Calculated properties

At the r2SCAN meta-GGA level, InMgZr4 [Cmmm, #65] (remark: metallic, and in good metals electrons carry most of the heat) shows a bulk over shear modulus of 2.56, a longitudinal sound speed of 4.47 km/s, a transverse sound speed of 2.27 km/s, a mean sound speed of 2.54 km/s, a Debye temperature of 267 K and a minimum lattice thermal conductivity of 0.63 W/(m K).
According to r2SCAN+rVV10 shifted to the HSE06 gap, Cs2AgAuCl6 [I4/mmm] has an onset of direct absorption at 10 per μm of 1.21 eV, a direct absorption at 589 nm of 44 per μm and an efficiency of an ideal solar cell 0.5 μm thick by direct absorption of 29.2 %.
At the r2SCAN shifted to the HSE06 gap level, CrGeRbS3 [P21/m, #11] shows a refractive index at long wavelengths of 2.69, an electronic permittivity of 7.24, a refractive index at 589 nm of 3.07, a birefringence at long wavelengths of 0.617, a birefringence at 589 nm of 0.813 and an onset of direct absorption at 1 per μm of 1.60 eV.
At the r2SCAN+U level, I5LiPuRb2 [Cmc21, #36] shows a site moments (Pu) of 5.67 μB.